Calculated properties

gaseous Sn(OH)(OiPr), name: hydroxo(isopropoxo)tin by ωB97M-V//ωB97X-D3(BJ) -> E(cation//cation) − E(cation//neutral) -0.57 eV, anion relaxation energy (E_relaxed − E_neutral geometry) -0.20 eV
gaseous RhCp(CO)(NMe3), name: carbonyl(cyclopentadienyl)(trimethylamine)rhodium by ωB97M-V//ωB97X-D3(BJ) -> E(cation//cation) − E(cation//neutral) -0.29 eV
gaseous Mg(O2CH)2, name: bis(formato)magnesium by ωB97M-V//ωB97X-D3(BJ) -> positive-ion energy change on relaxing from the neutral's geometry (ion undergoes rearrangement) -1.10 eV
gaseous Ru(allyl)I(CO)3, name: (allyl)tricarbonyliodoruthenium by ωB97M-V//ωB97X-D3(BJ) -> E(cation//cation) − E(cation//neutral) -0.41 eV, E_anion(relaxed) − E_anion(vertical attachment) for an anion that rearranges -0.96 eV
gaseous CoF(CO)2, name: dicarbonylfluorocobalt by ωB97M-V//ωB97X-D3(BJ) -> E(cation//cation) − E(cation//neutral) -0.75 eV
gaseous AuH, name: gold monohydride by ωB97M-V//ωB97X-D3(BJ) -> E(cation//cation) − E(cation//neutral) 0.00 eV, anion relaxation energy (E_relaxed − E_neutral geometry) -0.06 eV
gaseous LuF3, name: lutetium trifluoride by ωB97M-V//ωB97X-D3(BJ) -> E(cation//cation) − E(cation//neutral) -1.08 eV, anion relaxation energy (E_relaxed − E_neutral geometry) -0.25 eV
gaseous Te(vinyl), name: vinyltellurium by ωB97M-V//ωB97X-D3(BJ) -> E(cation//cation) − E(cation//neutral) -0.02 eV, anion relaxation energy (E_relaxed − E_neutral geometry) -0.04 eV
gaseous Ge(CH2tBu)Cl3, name: trichloro(neopentyl)germane by ωB97M-V//ωB97X-D3(BJ) (remark: the ion is at best metastable) -> E(cation//cation) − E(cation//neutral) -0.73 eV
gaseous SO2I2, name: diiododioxosulfur by ωB97M-V//ωB97X-D3(BJ) -> cation total energy change from the neutral's equilibrium geometry to its own (a weakly bound complex of fragments) -2.04 eV, anion relaxation energy (E_relaxed − E_neutral geometry) -1.12 eV
gaseous GaH3(PH3), name: trihydrido(phosphine)gallium by ωB97M-V//ωB97X-D3(BJ) -> cation total energy change from the neutral's equilibrium geometry to its own (a weakly bound complex of fragments) -2.10 eV
gaseous Si(SiCl3)Cl, name: chloro(trichlorosilyl)silicon by ωB97M-V//ωB97X-D3(BJ) -> E(cation//cation) − E(cation//neutral) -0.47 eV, anion relaxation energy (E_relaxed − E_neutral geometry) -0.40 eV
gaseous Zr(NH2)2, name: diamidozirconium by ωB97M-V//ωB97X-D3(BJ) (remark: a ground state's spin is unsure; spin-contaminated; not a one-electron transition, so may not be a spectrum's first strong band) -> E(cation//cation) − E(cation//neutral) -0.11 eV
gaseous OsOCl, name: chlorooxoosmium by ωB97M-V//ωB97X-D3(BJ) (remark: a ground state's spin is unsure) -> E(cation//cation) − E(cation//neutral) -0.06 eV
gaseous RuF3(OH), name: trifluoro(hydroxo)ruthenium by ωB97M-V//ωB97X-D3(BJ) (remark: a ground state's spin is unsure; spin-contaminated) -> E(cation//cation) − E(cation//neutral) -1.36 eV
gaseous OsO2F, name: fluorodioxoosmium by ωB97M-V//ωB97X-D3(BJ) (remark: spin-contaminated) -> E(cation//cation) − E(cation//neutral) -0.37 eV
gaseous Hf(NEtMe)2, name: bis(ethylmethylamido)hafnium by ωB97M-V//ωB97X-D3(BJ) -> positive-ion energy change on relaxing from the neutral's geometry (ion undergoes rearrangement) -0.76 eV
gaseous GaH, name: gallium monohydride by ωB97M-V//ωB97X-D3(BJ) -> E(cation//cation) − E(cation//neutral) 0.00 eV
gaseous WOS2, name: oxodisulfidotungsten by ωB97M-V//ωB97X-D3(BJ) -> positive-ion energy change on relaxing from the neutral's geometry (ion undergoes rearrangement) -0.25 eV, anion relaxation energy (E_relaxed − E_neutral geometry) -0.39 eV
gaseous GeCl2(C2H4), name: dichloro(ethylene)germanium by ωB97M-V//ωB97X-D3(BJ) -> E(cation//cation) − E(cation//neutral) -0.67 eV, anion relaxation energy (E_relaxed − E_neutral geometry) -0.89 eV
gaseous Ge(OH)(Me-amd), name: (N,N'-dimethylacetamidinato)(hydroxo)germanium by ωB97M-V//ωB97X-D3(BJ) -> E(cation//cation) − E(cation//neutral) -0.57 eV
gaseous Ru(O)H, name: hydridooxoruthenium by ωB97M-V//ωB97X-D3(BJ) (remark: a ground state's spin is unsure) -> E(cation//cation) − E(cation//neutral) -0.08 eV, anion relaxation energy (E_relaxed − E_neutral geometry) -0.04 eV
gaseous MoO2Br2, name: dibromodioxomolybdenum by ωB97M-V//ωB97X-D3(BJ) -> E(cation//cation) − E(cation//neutral) -0.35 eV, anion relaxation energy (E_relaxed − E_neutral geometry) -0.58 eV
gaseous SiMe2F2, name: difluorodimethylsilane by ωB97M-V//ωB97X-D3(BJ) -> E(cation//cation) − E(cation//neutral) -0.72 eV
gaseous SiMe2(NHtBu), name: (tert-butylamido)dimethylsilicon by ωB97M-V//ωB97X-D3(BJ) -> E(cation//cation) − E(cation//neutral) -1.18 eV, anion relaxation energy (E_relaxed − E_neutral geometry) -0.60 eV
gaseous SF5Br, name: bromopentafluorosulfur by ωB97M-V//ωB97X-D3(BJ) -> E(cation//cation) − E(cation//neutral) -0.62 eV, anion relaxation energy (E_relaxed − E_neutral geometry) -1.55 eV
gaseous InMe(OiPr), name: isopropoxo(methyl)indium by ωB97M-V//ωB97X-D3(BJ) -> E(cation//cation) − E(cation//neutral) -1.03 eV, anion relaxation energy (E_relaxed − E_neutral geometry) -0.41 eV
gaseous [AlMe2Cl]2, name: chlorodimethylaluminium dimer by ωB97M-V//ωB97X-D3(BJ) -> E(cation//cation) − E(cation//neutral) -0.87 eV
gaseous ZrCpBr, name: bromo(cyclopentadienyl)zirconium by ωB97M-V//ωB97X-D3(BJ) -> E(cation//cation) − E(cation//neutral) -0.03 eV
gaseous GaF2, name: gallium difluoride by ωB97M-V//ωB97X-D3(BJ) -> E(cation//cation) − E(cation//neutral) -1.27 eV, anion relaxation energy (E_relaxed − E_neutral geometry) -0.44 eV
gaseous SiH2(NMe3), name: dihydrido(trimethylamine)silicon by ωB97M-V//ωB97X-D3(BJ) -> E(cation//cation) − E(cation//neutral) -0.61 eV
gaseous Mg(CF3)Cl, name: chloro(trifluoromethyl)magnesium by ωB97M-V//ωB97X-D3(BJ) -> E(cation//cation) − E(cation//neutral) -1.10 eV, anion relaxation energy (E_relaxed − E_neutral geometry) -0.70 eV